AlHF on Ru(0001); rev-vdW-DF2; net Bader charge on the adsorbate: 0.74 e; work function change on adsorption (one adsorbate per 1.02 nm²): 0.44 eV; highest harmonic wavenumber of the adsorbate: 1728 cm-1